Compound & Symmetry & System & Theory & Ru–Ru distance for the most elongated Ru–Ru neighbor pair under 0% shear strain [angstrom] & Ru–Ru distance for the most elongated Ru–Ru neighbor pair under 1.4% shear strain [angstrom] & Ru–Ru distance for the most elongated Ru–Ru neighbor pair under 3.5% shear strain [angstrom] & Ru–Ru distance for the most elongated Ru–Ru neighbor pair under 7% shear strain [angstrom] \\
\hline
Ru & Fm-3m & under a constant hydrostatic tension of 2 GPa, in shear on (111) along [11-2], other stresses relaxed, stress and strain counted from the hydrostatic state & r²SCAN & 2.682 & 2.698 & 2.723 & 2.768 \\